[QSGW] 4H-SiC [P63mc], at 15 GPa: calculated bandgap = 3.53 eV; vs measured: SiC (4H, P63mc) at ambient pressure: band gap 3.25 eV (indirect)
[HSE06 hybrid DFT] CaB₂O₄ [Cccm, #66]: calculated bandgap = 7.35 eV
[r2SCAN meta-GGA] IrPtSi₂ [Pmn2₁, #31]: calculated bandgap = 0.00 eV
[mBEEF] Mg₂La₂Sb₂N [I4/mmm, #139]: calculated bandgap = 0.00 eV
[DFT-LDA] NbIrZn [P6̄2m, #189]: calculated bandgap = 0.00 eV
[OFR2] T′-La₂CuO₄: calculated bandgap = 0.00 eV
[BEEF-vdW] AuAgIn [F4̄3m, #216]: calculated bandgap = 0.00 eV
[HSE06 hybrid DFT] β-Ge3N4 [P63/m], -1% biaxial strain in the (10-10) plane: calculated bandgap = 3.81 eV
[rSCAN] NbW [P4/nmm]: calculated bandgap = 0.00 eV
[r2SCAN50] B₅N₂P₂As [I4̄m2, #119], -3% axial strain along [001] at fixed cross-section: calculated bandgap = 3.35 eV
[HSE06 hybrid DFT] BeHgCdO₃ [Imm2, #44]: calculated bandgap = 0.84 eV
[SOGGA] CaCuO2 [P4/mmm]: calculated bandgap = 0.00 eV; vs measured: band gap 1.5 eV